| formula | symmetry | theory | result |
|---|---|---|---|
| monoclinic Sr6PtAg2N | P2_1/c, monoclinic | r²SCAN | states at the Fermi level per eV per atom of its element (Sr 4d) 0.62; states at the Fermi level per eV per atom of its element (Pt 5d) 0.066; states at the Fermi level per eV per atom of its element (Ag 4d) 0.021; states at the Fermi level per eV per atom of its element (N 2p) 0.35 |
| monoclinic Sc4SnAsTe2 | P2/m, monoclinic | r²SCAN | states at the Fermi level per eV per atom of its element (Te 5p) 0.058 |